Calculated properties

[HSE06] hexagonal La2O3 (space group P-3m1), F–Sr complex (F_O–Sr_La), charge +1, spin 1/2, on the O site with 6 La at a mean 2.73 Å, about C1 symmetry, nucleus: La with 7 O at 2.31 to 2.83 Å, 2.83 Å from the atom with the most spin (remark: a lower, rearranged state exists; the isotropic part lacks core polarization): smallest-magnitude principal value of the HFC tensor A(¹³⁹La) = -12.0 MHz, intermediate-magnitude principal value of the ¹³⁹La hyperfine tensor = -24.4 MHz, principal ¹³⁹La hyperfine coupling of largest magnitude = -25.4 MHz